Calculated properties

Q: What does BLYP give for Nb substituting for Ba (site 1 of 3) in Ba5Ta4O15 (space group P-3m1) (1 in 5)?
A: The total magnetic moment per cell is 1.001 Bohr magnetons and the largest local spin magnetic moment μ$_{spin}$ is 0.691 Bohr magnetons.

Q: What does r²SCAN+rVV10 give for ordered In$_{0.2}$Ga$_{0.8}$As (space group I$\bar{4}$m2)?
A: The hole effective mass (harmonic mean over directions) is 0.106 m0.